Calculated properties

## Ru2Al3 (I4/mmm), iron at the aluminum position, the lowest of the inequivalent sites
optB86b-vdW on r2SCAN geometries results
remark: not checked against measurements
solution energy (against bulk Fe and bulk Al): 1.55 eV

## reaction cyclo[C(CC)CHCHCHCH]* → CHCHCHCHCCC* on Mo(110) precovered with 10.7 O per nm², 1.12 nm² cell
optB88-vdW//rev-vdW-DF2 results
remark: not checked against measurements; the layer rearranges into a higher form than its reference, and a lower one may exist; the layer has a lower arrangement that the search missed
reaction energy (each species adsorbed separately): 0.55 eV

## atomic fluorine adsorbed on rhodium (100)
detailed balance with unit sticking on rev-vdW-DF2 results
remark: this method missed its lab check on binding energies
log10 of the desorption rate constant in s⁻¹ (200 °C): -28.0
log10 of the desorption rate constant in s⁻¹ (300 °C): -20.6
log10 of the desorption rate constant in s⁻¹ (400 °C): -15.4

## the reaction SiN(C(CH3)(NCH3))(CH3)* → Me-amd* + Si* on Co(0001), Me-amd: N,N'-dimethylacetamidinate
rev-vdW-DF2 results
N-Si distance in the transition state (breaking bond): 2.63 Å
magnitude of the transition state's imaginary frequency (rigid slab): 107 cm-1
net Bader charge on the adsorbate in the transition state: -0.07 e
zero-point correction to the forward barrier: -0.05 eV

## the second intermediate in the aqueous cleavage of the Si-O bond of Si(OH)2F-OSiH3 (a cluster model of SiO2) by H3PO4, 2 further explicit waters, etchant at 1 mol/L, associative path; at this point: adduct
B3LYP-D4/C-PCM results
Si-O distance (bond to the leaving group): 1.907 Å

## amorphous In-Zn oxide (In:Zn = 1:1), Zn atom (bonded to 4 O; 3.33 Å from the defect) at an O vacancy with one H 4.1 Å away (charge -1; as H on metal; the missing O was bonded to 2 In and 2 Zn; the metals nearest to the vacant site are Zn at 1.6 Å, In at 1.8 Å, In at 2.5 Å, In at 3.1 Å and Zn at 3.3 Å)
LAK on r2SCAN geometries results
remark: such values missed their lab check; a learned potential made the glass; metals trap two of the electrons, and in HSE06 such forms are almost never as stable as charge +1
quadrupole coupling C_Q of ⁶⁷Zn: 16.5 MHz

## CoAl (Pm-3m), (111) surface, 16.3 Å slab, relaxed in the 1×1 cell, cut between atomic planes 0.81 Å apart, with Al outermost on one side and Co on the other, on the side cut with Co outermost, for the Al atom 2.29 Å below the outermost atom
r2SCAN meta-GGA results
outward displacement from the bulk site: -0.01 Å
lateral displacement from the bulk site: 0.00 Å
Bader charge: 2.06 e
shortest Al-Co distance: 2.29 Å

## gas-phase protolysis Hf(N(CH3)2)3Cp + N2H4 → Hf(N(CH3)2)3(NH2NH) + CpH
PW6B95-D3(BJ)//ωB97X-D3(BJ) results
remark: the same calculation in ωB97M-V missed its lab check on transition metals' reaction enthalpies
reaction enthalpy at 298 K: 63.3 kJ/mol